DFT results

According to r2SCAN+D3(BJ), TaW2ReS8 (Cm) (-1% uniaxial strain along [001]) has a calculated band gap of 0.00 eV.
According to HSE06, FeAu$_{2}$In (No. 47) (under uniaxial strain of +3% in the [100] direction, other dimensions fixed) has a DOS near E$_{F}$ (about ±0.4 eV) of 0.300 states/eV per atom, a maximum site-projected spin moment of 3.354 Bohr magnetons, a ΔE vs. the undeformed cell of 6.604 meV atom⁻¹ and a σ (uniaxial, tension positive) of 3.822 GPa.
At the MS0 level, WCrIr$_{6}$ (No. 123) shows a total magnetic moment per atom of 0.25 Bohr magnetons per atom.
According to HSE06, MnC18N5H16O4 (P-1) (+4.5% uniaxial strain along [001], other dimensions held) has a calculated band gap of 2.80 eV.
According to LAK, TiNi$_{2}$Pt (No. 123) has a DOS near E$_{F}$ (about ±0.2 eV) of 0.254 states/eV per atom and an avg. Fermi velocity v$_{F}$ of 2.805 10⁵ m/s.
According to HSE06, InAl2P2As (P3m1) (on the lattice of GaAl2P2As) has an average nearest-neighbor distance ⟨d$_{NN}$⟩ of 2.370 Å and an average distance from the In site to its 4 nearest neighbors of 2.492 Å.
At the r2SCAN+rVV10 level, Mo2Se (P-3m1) shows a formation energy of 0.23 eV/atom.
At the MVS level, V$_{2}$Se$_{5}$ (No. 59) shows an electron effective mass m* of 1.08 m_e.
At the PBEsol level, NiAgIn$_{2}$ (No. 11) (keeping the NiAgSn$_{2}$ lattice) shows a DOS near E$_{F}$ (about ±0.2 eV) of 0.529 states/eV per atom.
At the MS-B86bl level, WMo$_{2}$S$_{2}$Se$_{4}$ (No. 8) (remark: doubtful: it includes the strain energy of another functional's geometry) shows a formation energy of -0.62 eV/atom.
At the HSE06 level, Lu$_{2}$Pd$_{3}$ZnSi$_{4}$ (No. 115) shows an isotropic shear modulus μ (Hill approximation) of 43.77 GPa, a VRH-averaged elastic modulus E of 118.4 GPa, an elastic modulus C$_{11}$ of 189.3 GPa, an elastic modulus C$_{12}$ of 79.85 GPa, an elastic modulus C$_{13}$ of 125.2 GPa and an elastic modulus C$_{33}$ of 170.5 GPa.
At the r2SCAN+D4 level, C$_{17}$H$_{22}$B$_{10}$ (No. 2) (remark: doubtful: the cell isn't fully relaxed) shows an electron effective mass m* of 5.85 m_e.